Computed values

According to ωB97M-V/SMD//B3LYP-D4, the first transition state in the aqueous cleavage of the Si-Si bond of SiF3-Si(SiH3)(GeH3)2 (a cluster model of SiGe) by HF2⁻ (3 further explicit waters, etchant at 1 mol/L, associative path; at this point: Si-F forms) has a Si-Si Wiberg bond order (bond to the leaving group) of 0.92, an intrinsic atomic orbital charge on the central Si of 1.68 e, an intrinsic atomic orbital charge on the leaving Si of -0.15 e and a Si-F Wiberg bond order (forming bond) of 0.17.
According to ωB97M-V/SMD//B3LYP-D4, the first transition state in the aqueous cleavage of the Si-Si bond of Si(OH)3-SiH2PH2 (a cluster model of phosphorus-doped silicon) by HF2⁻ (3 further explicit waters, etchant at 1 mol/L, associative path; at this point: Si-F forms and H transfer) has a Si-Si Wiberg bond order (bond to the leaving group) of 0.88, an intrinsic atomic orbital charge on the central Si of 1.54 e, an intrinsic atomic orbital charge on the leaving Si of 0.30 e and a Si-F Wiberg bond order (forming bond) of 0.18.